Simulation summary

Crystal; Case; Method; Remark; Result
reaction Ru(cymene)(chd)* → Ru(cyclo[C(CH(CH3)2)CHCHC(CH2)CHCH])(chd)* + H* on Ru(0001) precovered with 0.6 cymene per nm²; 1.59 nm² cell, chd: 1,3-cyclohexadiene, cymene: p-cymene; rev-vdW-DF2; this method missed its lab check on clean surfaces' barriers; "forward barrier Ea,fwd, referenced to the adsorbed reactant 0.44 eV; change in apparent activation energy relative to the clean surface, both measured from the gas phase 0.43 eV"
reaction IrO(Cp)* → IrO* + (Cp)* on Ir(111); -; optB88-vdW//rev-vdW-DF2; the same calculation in rev-vdW-DF2 missed its lab check; forward barrier Ea,fwd, referenced to the adsorbed reactant 0.52 eV
reaction NO* → N* + O* on Ni/Si-terminated NiSi(010) (axes b < a < c); -; RPBE//rev-vdW-DF2; -; forward barrier Ea,fwd, referenced to the adsorbed reactant 0.21 eV
reaction Rh(cod)(Cp)* → Rh(cyclo[CH2CH2CHCHCH2CHCHCH])(Cp)* + H* on Rh(111) precovered with 3.8 NH per nm²; 1.57 nm² cell, cod: 1,5-cyclooctadiene; rev-vdW-DF2; this method missed its lab check on clean surfaces' barriers; forward barrier Ea,fwd, referenced to the adsorbed reactant 0.66 eV
N2H4* → NH2NH* + H* on ethylbenzene-precovered Mo(110) (1.1 molecules/nm²); 1.75 nm² cell, PhEt: ethylbenzene; optB88-vdW//rev-vdW-DF2; the same calculation in rev-vdW-DF2 missed its lab check on clean surfaces' barriers; "forward barrier Ea,fwd, referenced to the adsorbed reactant 0.55 eV; transition-state energy relative to the separately adsorbed products 1.83 eV"
dissociation of SiF3N(CH3)2* into SiF2N(CH3)2* and F* on Si-terminated hexagonal MoSi2(10-11); -; optB88-vdW//rev-vdW-DF2; the same calculation in rev-vdW-DF2 missed its lab check; "forward barrier Ea,fwd, referenced to the adsorbed reactant 1.07 eV; transition-state energy relative to the gas-phase reactant 0.43 eV"
the reaction CH2CHNH2* → CHCHNH2* + H* on Al/Ni-terminated NiAl(110); -; optB88-vdW//rev-vdW-DF2; the same calculation in rev-vdW-DF2 missed its lab check; "forward barrier Ea,fwd, referenced to the adsorbed reactant 0.79 eV; transition-state energy relative to the gas-phase reactant -0.02 eV"
reaction Ru(acac)(CO)2* → Ru(CO)2* + acac* on Ru/Si-terminated CsCl-type RuSi(110); acac: acetylacetonate; rev-vdW-DF2; "this method missed its lab check; the saddle is mainly another motion than the bond's breaking"; forward barrier Ea,fwd, referenced to the adsorbed reactant 1.45 eV
the reaction CH3I* → CH3* + I* on Si-terminated C49-TiSi2(021) (axes a < c < b); -; rev-vdW-DF2; this method missed its lab check; "forward barrier Ea,fwd, referenced to the adsorbed reactant 0.55 eV; transition-state energy relative to the gas-phase reactant 0.00 eV"
reaction Cu(acac)2* → Cu(CH3C(O)CHC(CH2)O)(acac)* + H* on Al-terminated θ-CuAl2(001) precovered with 2.7 CH3CH(CH2)CH3 per nm²; 1.83 nm² cell, acac: acetylacetonate; optB88-vdW//rev-vdW-DF2; "the same calculation in rev-vdW-DF2 missed its lab check on clean surfaces' barriers; the surface itself rearranges; it may split as it lands; the search may have missed a lower arrangement of the layer"; forward barrier Ea,fwd, referenced to the adsorbed reactant 1.03 eV